DFT results

Compound	Symmetry	Case	Functional	Remark	Result	measured
Ta4Cr	I4/m	(100) surface, 10.8 Å film	HSE06	-	density of states within about 0.2 eV of the Fermi energy 0.816 states/eV per atom	-
W$_2$Co$_3$Ni$_3$	R32	-	MACE-MPA-0 (machine-learned potential)	-	min. optical phonon freq. at Γ (imag. as negative) 70.84 cm⁻¹	-
Na$_2$PtS$_2$	Immm	-	PBEsol	without LO-TO splitting	highest phonon wavenumber at q = 0 (without LO–TO splitting) 354 cm⁻¹	-
LiLa$_2$FeO$_6$	R$\bar{3}$	Ra$_\text{La}$ center, 1 in every 8 substituted	HISS	not the ground state	theoretical widest DOS gap near the Fermi level E$_F$ 2.432 eV; theoretical occupied-unoccupied gap 0.154 eV; total spin moment per cell 13 μ_B; largest local magnetic moment (spin contribution) 2.816 μ_B	-
NpN	Fm$\bar{3}$m	v$_\text{Np}^{×}$ center, N-rich case, periodic cell with 32 atoms	PBEsol	-	formation energy E$_f$ 1.33 eV	-
Pd2Si	P4/nmm	neutral Pd vacancy (9-fold site), 24-atom cell	r2SCAN	-	largest host-atom relaxation distance 0.139 Å	-
PdPtGe	P6$_3$mc	(10$\bar{1}$0) surface, 10.6 Å thick film	PBEsol	-	WF 4.84 eV	-
Cs$_5$CuSb$_2$	R$\bar{3}$m	(11$\bar{2}$0) surface, 6.3 Å thick film	r2SCAN	-	ionization potential (IP) 1.46 eV	-
BaHfAsPO$_8$	Cm	-	HSE06	-	theoretical band gap 6.51 eV	-
Co$_3$PtPd$_2$	C2/m	(100) surface, 16.4 Å thick film	PBEsol	-	WF 4.91 eV	-
1T-PtS$_2$	-	Co$_\text{Pt}$ center, 5.56% Co doping	HSE06	-	theoretical widest DOS gap near the Fermi level E$_F$ 0.883 eV; theoretical occupied-unoccupied gap 0.000 eV	undoped PtS2 (P-3m1): band gap = 0.95 eV (layer-type structure)
MgZrAg	P4/nmm	(101) surface, 12.6 Å film	PBEsol	-	theoretical band gap 0.00 eV	-